Calculated properties

magnesium scandium sulfide (MgSc2S4) [#10] | r²SCAN+rVV10 | decomposition energy ΔE_d (compound minus competing phases): 36 meV/atom
BiAlO3 [R3m] | r2SCAN | V/N: 11.2 A^3/atom
CaBaSi [#62] | r2SCAN | V/N: 33.1 A^3/atom
strontium metavanadate (SrV2O6) [#12] | HSE06 | calculated band gap: 4.53 eV
BaN3Br [#11] | r2SCAN | density ρ: 4.14 g/cm3 | decomposition energy ΔE_d (compound minus competing phases): 27 meV/atom | cohesive energy per atom: 4.49 eV atom⁻¹
Y5Ca3As4 [#166] | PBEsol | density ρ: 4.01 g/cm3 | DOS(E_F): 0.56 per eV per atom
sodium hexachloroplumbate (Na2PbCl6) [#149] | r²SCAN+rVV10 | net magnetization: 0.00 μB per atom
palladium dioxide (PdO2) [#58], temperature: 600, doping: 21 | a constant relaxation time in r²SCAN with spin-orbit coupling | CRTA Seebeck coefficient α at an n-type doping level of 10²¹ cm⁻³ and 600 K: -209 uV/K | p-type Seebeck coefficient S (CRTA, p = 10²¹ cm⁻³, T = 600 K): 258 uV/K